First-principles data

1. tetragonal Ga2Th (I41/amd, no. 141): r2SCAN Drude plasma energy ħΩ_p 1.82 eV, rms band velocity at the Fermi level 4.91 ×10⁵ m/s, electrical resistivity times electron MFP 78.1 ×10⁻¹⁶ Ω m², plasma frequency along the direction where it is lowest 1.75 eV, Drude plasma energy (maximum over directions) 1.86 eV, figure of merit ρλ along the optimal transport axis 75.3 ×10⁻¹⁶ Ω m²
2. tetragonal PdIr4Ti5 (P4/mmm, no. 123): r2SCAN Drude plasma energy ħΩ_p 3.94 eV, rms band velocity at the Fermi level 3.29 ×10⁵ m/s, electrical resistivity times electron MFP 11.3 ×10⁻¹⁶ Ω m², plasma frequency along the direction where it is lowest 2.81 eV, Drude plasma energy (maximum over directions) 4.40 eV, figure of merit ρλ along the optimal transport axis 9.04 ×10⁻¹⁶ Ω m²
3. orthorhombic Pt14PdGe (Cmmm, no. 65): r2SCAN Drude plasma energy ħΩ_p 6.68 eV, rms band velocity at the Fermi level 5.13 ×10⁵ m/s, electrical resistivity times electron MFP 6.11 ×10⁻¹⁶ Ω m², plasma frequency along the direction where it is lowest 5.95 eV, Drude plasma energy (maximum over directions) 7.02 eV, figure of merit ρλ along the optimal transport axis 5.52 ×10⁻¹⁶ Ω m²
4. Pt7Ag4 (C2/m): r2SCAN Drude plasma energy ħΩ_p 4.62 eV, rms band velocity at the Fermi level 4.24 ×10⁵ m/s, electrical resistivity times electron MFP 10.8 ×10⁻¹⁶ Ω m², plasma frequency along the direction where it is lowest 3.30 eV, Drude plasma energy (maximum over directions) 6.10 eV, figure of merit ρλ along the optimal transport axis 6.37 ×10⁻¹⁶ Ω m²
5. Zr6IrGa2 (P-62m): r2SCAN Drude plasma energy ħΩ_p 3.80 eV, rms band velocity at the Fermi level 3.13 ×10⁵ m/s, electrical resistivity times electron MFP 11.9 ×10⁻¹⁶ Ω m², plasma frequency along the direction where it is lowest 2.59 eV, Drude plasma energy (maximum over directions) 5.46 eV, figure of merit ρλ along the optimal transport axis 6.70 ×10⁻¹⁶ Ω m²
6. CeTe2S (Cmcm): r2SCAN+rVV10 Drude plasma energy ħΩ_p 5.72 eV, rms band velocity at the Fermi level 13.0 ×10⁵ m/s, electrical resistivity times electron MFP 20.0 ×10⁻¹⁶ Ω m², plasma frequency along the direction where it is lowest 0.19 eV, Drude plasma energy (maximum over directions) 7.02 eV, figure of merit ρλ along the optimal transport axis 13.3 ×10⁻¹⁶ Ω m²
7. La3NiRh (C2/m): r2SCAN Drude plasma energy ħΩ_p 2.74 eV, rms band velocity at the Fermi level 3.11 ×10⁵ m/s, electrical resistivity times electron MFP 21.6 ×10⁻¹⁶ Ω m², plasma frequency along the direction where it is lowest 2.45 eV, Drude plasma energy (maximum over directions) 2.88 eV, figure of merit ρλ along the optimal transport axis 19.8 ×10⁻¹⁶ Ω m²
8. CaYIn6 (P4/mmm): r2SCAN Drude plasma energy ħΩ_p 6.18 eV, rms band velocity at the Fermi level 9.00 ×10⁵ m/s, electrical resistivity times electron MFP 12.3 ×10⁻¹⁶ Ω m², plasma frequency along the direction where it is lowest 6.05 eV, Drude plasma energy (maximum over directions) 6.43 eV, figure of merit ρλ along the optimal transport axis 11.6 ×10⁻¹⁶ Ω m²
9. tetragonal AlPd3Y2Ge4 (P-4m2, no. 115): r2SCAN Drude plasma energy ħΩ_p 4.03 eV, rms band velocity at the Fermi level 7.42 ×10⁵ m/s, electrical resistivity times electron MFP 23.1 ×10⁻¹⁶ Ω m², plasma frequency along the direction where it is lowest 2.06 eV, Drude plasma energy (maximum over directions) 4.72 eV, figure of merit ρλ along the optimal transport axis 17.3 ×10⁻¹⁶ Ω m²
10. CaAg3 (R-3m): r2SCAN Drude plasma energy ħΩ_p 4.70 eV, rms band velocity at the Fermi level 6.96 ×10⁵ m/s, electrical resistivity times electron MFP 16.8 ×10⁻¹⁶ Ω m², plasma frequency along the direction where it is lowest 4.53 eV, Drude plasma energy (maximum over directions) 5.02 eV, figure of merit ρλ along the optimal transport axis 15.2 ×10⁻¹⁶ Ω m²
11. Zr4GaAl (P4/mcc): r2SCAN Drude plasma energy ħΩ_p 3.61 eV, rms band velocity at the Fermi level 3.52 ×10⁵ m/s, electrical resistivity times electron MFP 14.3 ×10⁻¹⁶ Ω m², plasma frequency along the direction where it is lowest 3.18 eV, Drude plasma energy (maximum over directions) 4.33 eV, figure of merit ρλ along the optimal transport axis 10.5 ×10⁻¹⁶ Ω m²
12. tetragonal lanthanum diselenide (LaSe2) (P4/nmm, no. 129): r2SCAN+rVV10 Drude plasma energy ħΩ_p 4.99 eV, rms band velocity at the Fermi level 12.6 ×10⁵ m/s, electrical resistivity times electron MFP 25.0 ×10⁻¹⁶ Ω m², plasma frequency along the direction where it is lowest 0.17 eV, Drude plasma energy (maximum over directions) 6.10 eV, figure of merit ρλ along the optimal transport axis 16.7 ×10⁻¹⁶ Ω m²
13. monoclinic Mo2Ta5 (C2/m, no. 12): r2SCAN Drude plasma energy ħΩ_p 6.16 eV, rms band velocity at the Fermi level 5.42 ×10⁵ m/s, electrical resistivity times electron MFP 7.42 ×10⁻¹⁶ Ω m², plasma frequency along the direction where it is lowest 5.13 eV, Drude plasma energy (maximum over directions) 7.29 eV, figure of merit ρλ along the optimal transport axis 5.15 ×10⁻¹⁶ Ω m²
14. hexagonal Bi2CuZr6 (P-62m, no. 189): r2SCAN Drude plasma energy ħΩ_p 2.75 eV, rms band velocity at the Fermi level 2.92 ×10⁵ m/s, electrical resistivity times electron MFP 19.5 ×10⁻¹⁶ Ω m², plasma frequency along the direction where it is lowest 1.69 eV, Drude plasma energy (maximum over directions) 4.11 eV, figure of merit ρλ along the optimal transport axis 8.83 ×10⁻¹⁶ Ω m²
15. orthorhombic In5Mg5Ba2 (Pmmm, no. 47): r2SCAN Drude plasma energy ħΩ_p 4.25 eV, rms band velocity at the Fermi level 6.85 ×10⁵ m/s, electrical resistivity times electron MFP 19.8 ×10⁻¹⁶ Ω m², plasma frequency along the direction where it is lowest 3.92 eV, Drude plasma energy (maximum over directions) 4.81 eV, figure of merit ρλ along the optimal transport axis 16.5 ×10⁻¹⁶ Ω m²
16. cubic NbMn2Si (Fm-3m, no. 225): r2SCAN Drude plasma energy ħΩ_p 3.42 eV, rms band velocity at the Fermi level 4.37 ×10⁵ m/s, electrical resistivity times electron MFP 18.7 ×10⁻¹⁶ Ω m², spin polarization of the current 23 %
17. orthorhombic Sn2Sc5Si2 (Cmce, no. 64): r2SCAN Drude plasma energy ħΩ_p 2.34 eV, rms band velocity at the Fermi level 3.55 ×10⁵ m/s, electrical resistivity times electron MFP 33.2 ×10⁻¹⁶ Ω m², plasma frequency along the direction where it is lowest 1.55 eV, Drude plasma energy (maximum over directions) 2.95 eV, figure of merit ρλ along the optimal transport axis 22.2 ×10⁻¹⁶ Ω m²
18. monoclinic In7Pd4Y3 (C2/m, no. 12): r2SCAN Drude plasma energy ħΩ_p 3.54 eV, rms band velocity at the Fermi level 4.98 ×10⁵ m/s, electrical resistivity times electron MFP 20.9 ×10⁻¹⁶ Ω m², plasma frequency along the direction where it is lowest 2.57 eV, Drude plasma energy (maximum over directions) 4.79 eV, figure of merit ρλ along the optimal transport axis 11.6 ×10⁻¹⁶ Ω m²
19. hexagonal Nb3B2As (P63/mmc, no. 194): r2SCAN Drude plasma energy ħΩ_p 3.32 eV, rms band velocity at the Fermi level 5.17 ×10⁵ m/s, electrical resistivity times electron MFP 24.0 ×10⁻¹⁶ Ω m², plasma frequency along the direction where it is lowest 2.34 eV, Drude plasma energy (maximum over directions) 4.70 eV, figure of merit ρλ along the optimal transport axis 12.9 ×10⁻¹⁶ Ω m²
20. Y3Ga2Al7 (Cmmm): r2SCAN Drude plasma energy ħΩ_p 3.74 eV, rms band velocity at the Fermi level 5.97 ×10⁵ m/s, electrical resistivity times electron MFP 22.2 ×10⁻¹⁶ Ω m², plasma frequency along the direction where it is lowest 2.97 eV, Drude plasma energy (maximum over directions) 4.25 eV, figure of merit ρλ along the optimal transport axis 17.6 ×10⁻¹⁶ Ω m²
21. orthorhombic InPd4Mg (Cmmm, no. 65): r2SCAN Drude plasma energy ħΩ_p 6.41 eV, rms band velocity at the Fermi level 8.55 ×10⁵ m/s, electrical resistivity times electron MFP 11.0 ×10⁻¹⁶ Ω m², plasma frequency along the direction where it is lowest 6.16 eV, Drude plasma energy (maximum over directions) 6.86 eV, figure of merit ρλ along the optimal transport axis 9.81 ×10⁻¹⁶ Ω m²
22. Y3NiZn3Ge2 (P-62m): r2SCAN Drude plasma energy ħΩ_p 2.78 eV, rms band velocity at the Fermi level 3.96 ×10⁵ m/s, electrical resistivity times electron MFP 27.4 ×10⁻¹⁶ Ω m², plasma frequency along the direction where it is lowest 2.76 eV, Drude plasma energy (maximum over directions) 2.80 eV, figure of merit ρλ along the optimal transport axis 27.2 ×10⁻¹⁶ Ω m²
23. tetragonal TlAc2CaN (P4/mmm, no. 123): r2SCAN+rVV10 Drude plasma energy ħΩ_p 1.47 eV, rms band velocity at the Fermi level 3.75 ×10⁵ m/s, electrical resistivity times electron MFP 91.6 ×10⁻¹⁶ Ω m², plasma frequency along the direction where it is lowest 1.41 eV, Drude plasma energy (maximum over directions) 1.50 eV, figure of merit ρλ along the optimal transport axis 87.5 ×10⁻¹⁶ Ω m²
24. tetragonal GaNi9As2 (P4/mmm, no. 123): r2SCAN Drude plasma energy ħΩ_p 2.35 eV, rms band velocity at the Fermi level 2.38 ×10⁵ m/s, electrical resistivity times electron MFP 23.0 ×10⁻¹⁶ Ω m², plasma frequency along the direction where it is lowest 1.93 eV, Drude plasma energy (maximum over directions) 2.53 eV, figure of merit ρλ along the optimal transport axis 20.4 ×10⁻¹⁶ Ω m²